Calculations on CsIF6 (R-3) (-2% biaxial strain in the (10-10) plane) with r²SCAN yield a volume of 18.4 Å³/atom.

Calculations on cubic NaAu₃ZrSe₄ (P4̄3m) with WC yield a lowest optical phonon at the zone centre (negative if imaginary) of 14.92 cm⁻¹.